Simulation summary

## m-HfO2, C_O-W_Hf, charge -2, spin 1, on the O site with 4 Hf at a mean 2.20 Å, about C1 symmetry, nucleus: W with 1 C at 2.04 Å and 6 O at 2.07 to 2.23 Å, part of the defect and with the most spin
PBEsol on HSE06 geometries results
spin-up minus spin-down electron count in the atom's Voronoi cell: 1.194 electrons